According to r2SCAN meta-GGA, the SrMgZn (11-20) surface (P-6m2, No. 187) (d_slab = 9.6 Å) has a surface energy per unit area of 0.69 J/m^2. According to GGA-PBEsol, the TaWMo4Al2 (11-20) surface (R-3m, No. 166) (d_slab = 6.6 Å) has a surface energy per unit area of 2.52 J/m^2. At the MACE-MPA-0 (machine-learned potential) level, the (100) surface of MgAg2GeO4 (I-4) (10.0 Å film) shows a surface energy per unit area of 0.80 J/m^2. According to r2SCAN meta-GGA, the (010) surface of LaPdCuSn2 (P21/m) (8.9 Å film) has a surface energy per unit area of 1.05 J/m^2. At the r2SCAN meta-GGA level, the (100) surface of LaVO4 (P4/nbm) (5.7 Å film) shows a surface energy per unit area of 0.50 J/m^2. At the DFT-LDA level, the (100) surface of HfTiB4 (I-4m2) (4.8 Å film) (remark: doubtful: it includes the strain energy of another functional's geometry) shows a surface energy per unit area of 4.17 J/m^2. At the MACE-MPA-0 (machine-learned potential) level, the Hf3ZrFe4 (110) surface (P4/mmm, No. 123) (d_slab = 6.6 Å) shows a surface energy per unit area of 1.93 J/m^2. At the mBEEF level, the TiIrCoGe (100) surface (I-4m2, No. 119) (d_slab = 7.7 Å) (remark: doubtful: it includes the strain energy of another functional's geometry) shows a surface energy per unit area of 2.50 J/m^2. According to DFT-LDA, the Zr2TiGeO8 (100) surface (Imm2, No. 44) (d_slab = 9.9 Å) (remark: doubtful: it includes the strain energy of another functional's geometry) has a surface energy per unit area of 1.24 J/m^2. According to DFT-LDA, the (001) surface of Ti3Ni (Cmcm) (6.1 Å film) (remark: doubtful: it includes the strain energy of another functional's geometry) has a surface energy per unit area of 2.36 J/m^2. At the SevenNet-0 (machine-learned potential) level, the La3Ni7Cu2 (100) surface (C2/m, No. 12) (d_slab = 12.3 Å) shows a surface energy per unit area of 1.16 J/m^2. According to r2SCAN+D3(BJ), the (100) surface of In3Al2PAs4 (Imm2) (4.1 Å film) has a surface energy per unit area of 0.69 J/m^2.